Q: What does DD-r²SCAN + one-dimensional multiphonon theory with HSE06 coupling give for Sc on Si's site next to interstitial C in 4H-SiC (P63mc) (on the quasi-cubic site of Si, net spin 0 μB at charge +1 and 1 μB at charge 0) (remark: from an extrapolated curve; other routes probably dominate; such values missed their lab check badly, and real capture can be far faster)?
A: The direct multiphonon capture cross-section at 300 K (electron capture at charge +1) is 1.4e-18 cm².